Compound; Space group; System; Functional; Remark; Result
In-Ga-Zn oxide (amorphous, 2:1:3 metal atomic ratio); -; hydroxyl's H at interstitial H (charge +1); HSE06 on r2SCAN geometries; "such values missed their lab check, which had only other elements; a learned potential made the glass; some sites include a lasting rearrangement of the glass"; "size of the quadrupole coupling C_Q of ²H (mean over 29 sites) 0.232 MHz; size of the quadrupole coupling C_Q of ²H (lowest of 29 sites) 0.121 MHz; size of the quadrupole coupling C_Q of ²H (highest of 29 sites) 0.309 MHz; scatter (1σ) of the size of the quadrupole coupling C_Q of ²H (over 29 sites) 0.050 MHz; size of the quadrupole coupling C_Q of ²H (mean over the 8 sites where its O is bonded to 2 In and 1 Zn) 0.229 MHz; size of the quadrupole coupling C_Q of ²H (mean over the 3 sites where its O is bonded to 3 In) 0.252 MHz"
interstitial O near the interface of SiO2 on the polar faces of 4H-SiC; -; 3.9 Å into the amorphous SiO2 from interface 2, the C face, (000-1), of 4H-SiC against SiO2, bonded to 2 Si at charge 0, bonded to 2 Si at charge -2; HISS; "one site in one model; its rebonding leaves an atom further out short of a bond; the defect moves or rebonds away from this site; the same calculation in HSE06 missed its lab check"; transition level above valence band of 4H-SiC (0/-1) 0.36 eV
the gas-phase silylation Ti(CH3)Cl3 + SiH2Cl2 → Ti(SiHCl2)Cl3 + CH4; -; -; r2SCAN-D4//ωB97X-D3(BJ); not checked against measurements; activation enthalpy at 298 K (from separated reactants, singlet path) 97.4 kJ/mol
diffusion of the pair of substitutional Mg and a vacancy on Ru sites in bulk CsCl-type RuAl; -; -; RPBE; not checked against measurements; migration barrier 2.19 eV
hydroxylated m-HfO2(-111) with 2.3 terminal and 2.3 bridging OH groups per nm²; -; "band of the Ti-Cl stretch of Cl bonded to Ti (mixed with the antisymmetric Hf-O stretch of O bonded to three Hf and Ti; antisymmetric Hf-O stretch of OH bonded to two Hf; one mode per cell) at the reacting site after the step O-H* + TiCl4 → O-TiCl3* + HCl, lateral cell size 1.3 nm²"; GGA-PBEsol; "not checked against measurements; the product may have lower forms; less sure, as it couples to atoms that were held; rough, from few k-points"; infrared intensity (per cell, summed over both in-plane directions) 62 km/mol
clean cubic TaN(100) in a distorted geometry; -; Pt atom (bonded to 4 C, and to Ta of the surface) of intact adsorbed Pt(MeCp)Me3, adsorbate coverage of 0.65 per nm²; PBEsol ΔSCF on r2SCAN+rVV10 geometries; "its lab check passed, but had no case like this; the thin slab distorts; the surface is metastable, as it has a lower form; partly dissociated, with a bond stretched by over 18%; the slab is probably too thin, so it may be 0.4 eV off; its calibration, in a metal, may not carry over; less sure for a transition metal in a compound"; core-level Pt 4f7/2 binding energy (from the Fermi level, calibrated to one measured line) 72.74 eV
CH3CH2OH adsorbed on Mo(110) precovered with 8.0 Cl per nm²; -; 1.12 nm² cell; r2SCAN+rVV10//rev-vdW-DF2; the same calculation in rev-vdW-DF2 missed its lab check on clean surfaces; "adsorption energy (negative if bound) -0.60 eV; change in adsorption energy from the clean surface (positive if weaker) 0.47 eV"
a free-standing (111) film of 6 cation layers cut from monoclinic (P21/c) HfO2; -; bare, doped with 1 Al for Hf and 1 interstitial H per 49 Å² cell, dopants in the outermost cation layer; r2SCAN+rVV10; not checked against measurements; "solution energy (taking up corundum and H2O and giving off monoclinic HfO2) -0.083 eV per Al; change on doping in the vacuum-level step (face near the dopants minus far face) -0.53 eV"
diamond-cubic Ge; Fd-3m; substitutional Mo, at the measured lattice, charge 0, spin 1, about Td symmetry, nucleus: Mo with 4 Ge at 2.48 to 2.49 Å, part of the defect and with the most spin; HSE06 hybrid DFT; not checked against measurements; quadrupole coupling eQVzz/h of ⁹⁵Mo 0.00 MHz
the aqueous cleavage of the Ga-N bond of GaCl2(H2O)-NHGa(OH)2(H2O) (a cluster model of GaN) by HF2⁻; -; 3 further explicit waters, etchant at 1 mol/L, a path on which the metal first binds the new group; LC-ωPBE-D3(BJ)/SMD//B3LYP-D4; "this method missed its lab check; includes the metal's uptake of water; the metal may hold too few waters; forms with a further bridge, which can be much lower, were left out"; Gibbs energy of the product complex relative to the separated reactants (25 °C) -27.1 kJ/mol
SiCl4 on Me-amd-precovered Ni/Si-terminated NiSi(111) (1.9 Me-amd/nm²); -; 1.54 nm² cell, Me-amd: N,N'-dimethylacetamidinate; rev-vdW-DF2; "this method missed its lab check on clean surfaces; the search may have missed a lower arrangement of the layer"; adsorption energy (negative if bound) -0.53 eV
zinc-blende GaP; -; Pd-on-Ga substitution, charge 0, spin 3/2, about Td symmetry, nucleus: Ga with 4 P at 2.36 to 2.37 Å, 3.84 Å from the atom with the most spin, mean of 12 alike; DD-PBE0 on HSE06 geometries; the ground state is unsure; net spin on the atom (in its Voronoi cell) 0.021 electrons
In-Ga-Zn oxide (amorphous, 1:1:2 metal atomic ratio); -; O atom (bonded to 1 In, 1 Ga and 2 Zn at 1.85 to 2.31 Å), quenched sample no. 8, free of defects; r2SCAN meta-GGA; "such values missed their lab check; a learned potential made the glass"; "quadrupole coupling C_Q of ¹⁷O -3.42 MHz; field-gradient asymmetry η 0.87"
LiF (100) surface; -; ligand transfer F* + SiFCl3 → Cl* + SiF2Cl2, which hands Cl to a top Li atom (originally bonded to 5 F), lateral cell area of 1.18 nm²; ωB97M-V//r2SCAN+rVV10; not checked against measurements; "adsorption energy before reaction (negative if bound) -0.41 eV; reaction energy (from the separated reactants to the separated products) -0.28 eV; reaction energy (from the separated reactants to the adsorbed products, before desorption) -0.57 eV; desorption energy of the gaseous product 0.29 eV"
Ti substituting for Al at the coincidence interface of Al3Sc(111) with Ru(0001); -; one solute atom per 0.87 nm², matched at 3:13 surface cells, rotated by 16.1°, Ru strained by 2.7% and 2.7%; GGA-PBEsol; "the same calculation in r2SCAN missed its lab check; an idealized interface, with no sites tried inside the Ru; the conductor would break within itself first"; Rice-Wang change in the work of separation per solute atom (negative if embrittling) (solute on the Al3Sc fracture surface) 0.62 eV
amorphous oxide of In and Zn in the atomic ratio 1:1; -; O atom (neighbours Zn at 2.00 Å (which has 4 O), Zn at 2.06 Å (4 O), In at 2.24 Å (6 O), In at 2.29 Å (6 O)), pristine, quenched model 6, 1 eV broadening, energies calibrated against the measured ZnO peak; r2SCAN with half a core hole; "not checked against measurements; a learned potential made the glass"; "peak cross-section of the O K-edge absorption (1st of 3 peaks) 1.39 Mb; peak cross-section of the O K-edge absorption (2nd of 3 peaks) 0.86 Mb; peak cross-section of the O K-edge absorption (3rd of 3 peaks) 0.57 Mb"
In-Ga-Zn oxide (amorphous, 1:4:1 metal atomic ratio); -; "O atom (bonded to 1 In, 2 Ga and 1 Zn; to 1 In and 2 Ga without the defect; 3.41 Å from the defect) at an O vacancy (charge 0; the missing O was bonded to 1 Ga and 2 Zn; nearest metals Zn at 1.5 Å, Ga at 1.7 Å, Zn at 1.9 Å, Ga at 3.2 Å and In at 3.6 Å)"; r2SCAN meta-GGA; "such values missed their lab check; a learned potential made the glass; includes a lasting rearrangement of the glass"; "quadrupole coupling C_Q of ¹⁷O 4.00 MHz; field-gradient asymmetry η 0.23"
clean β-Si3N4 (0001) surface after reconstruction; -; one impact of a neutral 25 eV Ne atom, incidence along the surface normal, impact parameter 1.78 Å with respect to N at 0.8 Å depth and 0.46 Å with respect to Si at 1.9 Å depth, surface temperature 0 K, depth counted downward from the top host atom; r2SCAN molecular dynamics; one trajectory, not a mean; "kinetic energy of the projectile (at 0.8 fs) 25.02 eV; kinetic energy of the projectile (at 5 fs) 24.77 eV; kinetic energy of the projectile (at 9.3 fs) 23.51 eV; kinetic energy of the projectile (at 13.6 fs) 19.23 eV; kinetic energy of the projectile (at 18.3 fs) 6.50 eV; kinetic energy of the projectile (at 20.5 fs) 3.67 eV"
adatom of N on free-standing monolayer ZrNCl (β); -; -; rev-vdW-DF2; "the same atoms are lower as another defect; such values missed their lab check"; "transition level above valence band (+1/0) 0.00 eV; transition level below conduction band (+1/0) 1.92 eV; transition level relative to the vacuum level (+1/0) -6.88 eV"
interstitial H near the interface of SiO2 on relaxed Si0.25Ge0.75(001); -; distance from interface 1 8.6 Å into Si0.25Ge0.75, charge +1 structure bonded to 1 Ge + 1 Si, charge -1 structure bonded to 1 Si; r2SCAN meta-GGA; "one site in one model; shallow levels aren't counted"; "stable charge with the Fermi level at the VBM of Si0.25Ge0.75 1 e; stable charge with the Fermi level at the CBM of Si0.25Ge0.75 -1 e"
the aqueous cleavage of the Si-Ge bond of SiH2(OH)-GeH3 (a cluster model of SiGe) by OH⁻ with N(CH3)4⁺; -; 3 further explicit waters, etchant at 1 mol/L, its parts already together, associative path; r2SCAN-D4/SMD//B3LYP-D4; "this method missed its lab check; ωB97M-V's barriers for Ge and SiGe are far above those from measured etch rates"; "Gibbs energy barrier at 25 °C (largest rise from the reactants or any minimum reached first) 52.7 kJ/mol; log10 of the Eyring rate per bond in s⁻¹ (25 °C, 1 mol/L of preassociated etchant) 3.6"
SiHCl2 adsorbed on Ru/Si-terminated CsCl-type RuSi(110) precovered with 6.2 CO per nm²; -; simulation cell of 0.97 nm² in the surface plane; r2SCAN+rVV10//rev-vdW-DF2; the same calculation in rev-vdW-DF2 missed its lab check on clean surfaces; "formation energy (against HCl(g), SiH4(g) and H2(g)) -3.11 eV; change in adsorption energy from the clean surface (positive if weaker) 0.17 eV"
In-Ga-Zn oxide (amorphous, 4:1:1 metal atomic ratio); -; "Ga atom (bonded to 5 O; 3.79 Å from the defect) at an O vacancy with one H 3.5 Å away (charge -1; as H on metal; the missing O was bonded to 2 In and 1 Ga; the metals nearest to the vacant site are In at 1.7 Å, In at 1.8 Å, In at 2.1 Å, In at 3.0 Å and In at 3.6 Å)"; r2SCAN meta-GGA; "not checked against measurements; a learned potential made the glass; it may ionize in a larger cell; metals trap two of the electrons, and in HSE06 such forms are almost never as stable as charge +1; without the cell's charged background, about 0.2 eV higher per unit of positive charge; with the core hole its sign may differ"; "initial-state Ga 1s binding-energy shift (relative to its element's mean in the defect-free film) -0.04 eV; initial-state Ga 1s binding-energy shift (relative to the same atom without the defect) -0.12 eV"
thermal ALD of Al3Ti on Al-terminated Al3Ti(110) from Ti(N(CH3)2)2Cl2, then Al(CH3CH(CH2)CH3)3; -; doses: 10 Pa for 2 s then 100 Pa for 10 s, with 5 s purges; a mean-field microkinetic model on rev-vdW-DF2 (worse than guessing on published processes); "this model missed its lab check; growth from the precursor alone may be false; the model has no sink for the precursor's carbon, so any that stays limits growth; saturation is unsure, as dense layers rebuild the surface; the cycles deposit an excess of the co-reactant's metal, with solid AlN favoured; the co-reactant alone keeps depositing its own metal; the precursor alone deposits more if its residues can form a compound; not yet steady"; "net Al growth per cycle (400 °C) 9800 atoms/nm²; net Ti growth per cycle (400 °C) 0.029 atoms/nm²"
Si2ON2; Cmc2_1; B-on-O substitution; r2SCAN meta-GGA; the spin is unsure; unpaired electrons (charge -3) 0.0
a free-standing (001) film of 6 cation layers cut from polar orthorhombic (Pca21) ZrO2; -; polar axis c, 1×2 cell, with 2 × (OH⁻ added on the positive face and H⁺ added on the negative face), doped with 2 Ga for Zr and 1 O vacancy per 53 Å² cell, dopants in the outermost cation layer at the polarization's positive face; LDA on r2SCAN+rVV10 geometries; "the same calculation in r2SCAN+rVV10 missed its lab check; includes a lasting rearrangement of the host; the doped film is only metastable with the dopants in the middle; includes a rearrangement of a face with the dopants in the middle"; segregation energy from the film's middle (negative if favorable) -0.696 eV per Ga
Zr_Al in Al(111) (site depth 2.4 Å); -; -; rev-vdW-DF2; -; "height of Zr above the clean surface's top atoms -2.33 Å; displacement of Zr from the lattice site 0.06 Å; distance from Zr to the nearest Al 2.87 Å; Bader charge of Zr 0.68 e; largest displacement of a host atom 0.13 Å"
cubic GaAs; -; Ga–Li complex (Ga_As–Li_i), ground-state configuration in each charge state; DD-r2SCAN; -; "relaxation volume (charge -1, Fermi level at the valence band top) 11.0 Å³; relaxation volume (charge -1, Fermi level at the conduction band bottom) -7.2 Å³; slope of the formation energy with tensile biaxial strain in the (001) plane (charge -1, Fermi level at the valence band top) -59 meV/%; slope of the formation energy with tensile strain under uniaxial stress along [110] (charge -1, Fermi level at the valence band top, minimum over orientations) -35 meV/%; slope of the formation energy with tensile strain under uniaxial stress along [110] (charge -1, Fermi level at the valence band top, maximum over orientations) -23 meV/%"
AlI4 adsorbate on Al/Cu-terminated θ-phase CuAl2(101); -; -; rev-vdW-DF2; -; "shortest bond from adsorbate I to surface Al 3.09 Å; shortest bond from adsorbate I to surface Cu 2.78 Å; longest Al-I bond length within the adsorbate 2.63 Å"
reaction of SiH(CH3)(OH)2 with H2O to form SiH(OH)3 and CH4 in the gas phase; -; -; transition-state theory with Eckart tunneling on CCSD(T)//ωB97X-D3(BJ); the same calculation in ωB97M-V missed its lab check on rates; "log10 of the rate constant in cm³ molecule⁻¹ s⁻¹ (100 °C, high-pressure limit) -37.2; log10 of the rate constant in cm³ molecule⁻¹ s⁻¹ (200 °C, high-pressure limit) -32.5; log10 of the rate constant in cm³ molecule⁻¹ s⁻¹ (300 °C, high-pressure limit) -29.4; log10 of the rate constant in cm³ molecule⁻¹ s⁻¹ (400 °C, high-pressure limit) -27.2"
In-Ga-Zn oxide (amorphous, 2:1:2 metal atomic ratio); -; "In atom (bonded to 4 O; to 5 O without the defect; 2.59 Å from the defect) at interstitial H (charge -1; as a hydroxyl; nearest metals In at 2.6 Å, In at 2.7 Å, Ga at 2.7 Å, In at 2.8 Å and In at 3.0 Å)"; r2SCAN meta-GGA; "not checked against measurements; a learned potential made the glass; it may ionize in a larger cell; metals trap two of the electrons, and in HSE06 such forms are almost never as stable as charge +1; includes a lasting rearrangement of the glass; without the cell's charged background, about 0.2 eV higher per unit of positive charge; with the core hole its sign may differ"; "initial-state In 1s binding-energy shift (relative to its element's mean in the defect-free film) 0.26 eV; initial-state In 1s binding-energy shift (relative to the same atom without the defect) 0.45 eV"
α-cristobalite SiO2(101) with 4.9 single silanols per nm²; -; "reaction O-SiMe3* + Zr(NMe2)4 → O-Zr(NMe2)3* + SiMe3(NMe2) (inhibitor's displacement; following O-H* + SiMe3(NMe2) → O-SiMe3* + HNMe2; the grafted Si is bonded to one O of the surface), 1.63 nm² cell"; r2SCAN+rVV10; "not checked against measurements; a barrierless path may exist; the saddle may be that of another motion"; "activation barrier (from the adsorbed state) 1.80 eV; transition-state energy (relative to the separated reactants) 0.77 eV"